Calculated properties

We ran HSE06 on Rb2PdAu2(CN)4 in P-1, No. 2 and found that its magnetic moment is 0.0 μ_B/atom.

When Cr2O(PO4) in C2/c, No. 15 is calculated with r2SCAN+U, the magnetic moment is 0.0 μ_B/atom.

When TiPtBe2 in Fm-3m, No. 225 is calculated with r2SCAN, the magnetic moment is 0.0 μ_B/atom.

When Sr24P13N35 in Cm is calculated with HSE06, the magnetic moment is 0.0 μ_B/atom.

We ran rev-vdW-DF2 on RhZr3Te2 in P4mm, No. 99 and found that its magnetic moment is 0.0 μ_B/atom.

We ran r2SCAN+rVV10 on Tl2IBr in Fm-3m and found that its magnetic moment is 0.0 μ_B/atom.

When NaVCl3 in Pnnm, No. 58 is calculated with PBE, the magnetic moment is 0.0 μ_B/atom.

We ran r2SCAN on PaIrGe in Pnma and found that its magnetic moment is 0.0 μ_B/atom.

When Zr5Sn2S12 in P-3m1, No. 164 is calculated with PBE, the magnetic moment is 0.0 μ_B/atom.

When Cs2LiScBr6 in Fm-3m is calculated with r2SCAN+rVV10, the magnetic moment is 0.0 μ_B/atom.

When SrRu2O6 in P-31m, No. 162 is calculated with HSE06, the magnetic moment is 0.0 μ_B/atom.

We ran r2SCAN on ordered W0.25Mo0.75O2 in P1, No. 1 and found that its magnetic moment is 0.0 μ_B/atom.

When Ti5AlSb3 in P63/mcm, No. 193 is calculated with r2SCAN, the magnetic moment is 0.0 μ_B/atom.

We ran r2SCAN+U on LiFe(SO4)F2 in P-1, No. 2 and found that its magnetic moment is 0.0 μ_B/atom.

When CsInO2 in P4/nmm, No. 129 is calculated with r2SCAN+rVV10, the magnetic moment is 0.0 μ_B/atom.

When CaMn2Sb2 in P-3m1, No. 164 is calculated with r2SCAN+rVV10, the magnetic moment is 0.0 μ_B/atom.